Crystal  Symmetry  Case  Theory  Result  experimental value
PbSnSSe  P4/mmm, tetragonal  -1% strain applied along the [110] axis  LDA  lowest optical phonon at the zone centre (negative if imaginary) -93.80 cm⁻¹  -
hexagonal WSi2  -  -  PBE  formation energy -0.26 eV per atom  WSi2 (I4/mmm): formation enthalpy = -91.8 kJ/mol, or -0.317 eV/atom
GaAlP2  R3m, rhombohedral  -  PET-MAD-S 1.6 (machine-learned potential)  volume 20.4 Å³ per atom  -
WMoS4  R3m, rhombohedral  biaxial ε∥ = +1%, (0001) plane  PET-OMat-S+D3(BJ) (machine-learned potential)  volume 17.8 Å³ per atom  -
GaAlN2  P3m1  +2.4% biaxial strain in the (0001) plane  PBEsol  computed band gap 2.19 eV  -
cubic diamond (C)  -  -  LDA  computed band gap 4.26 eV  band gap = 5.5 eV (diamond, 300 K)
Sc3Ta3Al2N2  Amm2, orthorhombic  +1% strain applied along the [100] axis  PBEsol  density of states within about 0.2 eV of the Fermi level 0.591 states/eV per atom; energy relative to the unstrained cell 1.025 meV/atom; uniaxial stress, positive in tension 2.082 GPa  -
VAu7  Fm-3m, cubic  -  PET-OMat-S (machine-learned potential)  formation energy 0.06 eV per atom  -